When an O atom (bonded to 2 In and 1 Zn at 1.99 to 2.12 Å) in a-InZnO (In:Zn = 1:1) (quenched structure 1, no defects) is calculated with LAK on r2SCAN geometries (remark: such values missed their lab check; a learned potential made the glass; the sign means little, as η is near 1), the ¹⁷O quadrupolar coupling constant C_Q is -3.27 MHz.

When Lu-doped zinc-blende Al₀.₈₃Sc₀.₁₇N (12.5% of cations replaced) (cell and ions relaxed to zero stress, single Al₃₄Sc₈Lu₆N₄₈ SQS cell) is calculated with HSE06 on r2SCAN+rVV10 geometries (remark: not checked against measurements), the ΔE_VBM with respect to the wurtzite phase (aligned at anion sites) is -0.04 eV and the conduction-band offset relative to the wurtzite phase, aligned at the anions is -0.68 eV.